Calculated properties

## Mg4ZnSeTe4 (I-4m2)
r2SCAN meta-GGA results
average electron effective mass: 0.20 m_e

## Ge2H4O2SSe (Pc), under an applied pressure of 1 GPa
optB88-vdW results
average electron effective mass: 0.67 m_e

## SnCs2Cl2At2 (I4/mmm)
SCAN results
average electron effective mass: 0.29 m_e

## ZnPb4SeTe4 (R3m)
r2SCAN meta-GGA results
average electron effective mass: 0.65 m_e

## PN2F5 (Immm)
DFT-LDA results
average electron effective mass: 2.08 m_e

## CaP4 (P2_1/c)
HSE06 hybrid DFT results
average electron effective mass: 0.71 m_e

## C2As2F12N2Te4 (P2_1/c), under an applied pressure of 8 GPa
DFT-LDA results
average electron effective mass: 0.63 m_e

## C9H5N (P-1), at 1 GPa
r²SCAN+D4 results
remark: doubtful
average electron effective mass: 2.40 m_e

## Ti2ZrPb3O9 (P4/mmm), under an applied pressure of 1.5 GPa
DFT (PBEsol) results
average electron effective mass: 0.71 m_e

## C13H12N2O2 (P-1), +0.8% biaxial strain in the (001) plane
DFT-LDA results
average electron effective mass: 7.73 m_e

## Pb5GeO8 (P-1), (001) plane strained biaxially by -1%
LAK results
remark: doubtful
average electron effective mass: 1.32 m_e

## Mg6Pb2Se4Te3S (Fmm2), (001) plane strained biaxially by -2%
DFT (PBEsol) results
average electron effective mass: 0.36 m_e